rev-vdW-DF2 gives ordered FeS0.5Te0.25Se0.25 (P4mm, #99) a density of states within about 0.4 eV of the Fermi level of 0.795 states/eV per atom and an energy of mixing from Fe2SSe and Fe2STe in the P4mm structure of 0.462 meV/atom.
rVV10 gives a sheet of Sb2Te3 (P-3m1) (2 layers) an ionization potential of 5.0 eV.
hybrid DFT (HSE06) predicts that ordered In0.6Al0.3Ga0.1P (C2, #5) has an energy of mixing from In3Ga2P5 and In3Al2P5 in the I-4m2 structure of 0.552 meV/atom.
EAM (force field) predicts that Ni5Pd3Au6Al2 (C2, #5) has a shear modulus (Hill average) of 40.03 GPa, a Young's modulus (Hill average) of 109.9 GPa, a highest zone-centre vibration of the computed cell of 280.4 cm⁻¹, an energy of mixing from Pd4Au3Al and Ni4Au3Al in the I4/mmm structure of 6.967 meV/atom, a Poisson's ratio (Hill average) of 0.372 and a longitudinal speed of sound in a polycrystal of 3.901 km/s.
hybrid DFT (HSE06) predicts that the neutral v_Ca defect in Ca2AgIn5 (I4/mmm, #139) (32-atom cell, from the pure elements) (remark: doubtful: it includes the strain energy of another functional's geometry) has a formation energy of 1.7 eV.
DFT (PBEsol) gives VW2Si6 (C222, #21) a lowest optical phonon at the zone centre (negative if imaginary) of 151.1 cm⁻¹.
hybrid DFT (HSE06) gives Mn4RhCo3 (100) (I4/mmm, #139) (4.0 Å film) a theoretical band gap of 0.0 eV.
DFT (r2SCAN) gives the K_Sr defect in Sr2IrAuC (P4/mmm, #123) (1 in 12) a lattice constant a of 5.512 Å, a lattice constant c of 3.830 Å, a mean distance from the doped site to its 2 nearest neighbours of 2.853 Å and a change in volume per atom of 0.738 %.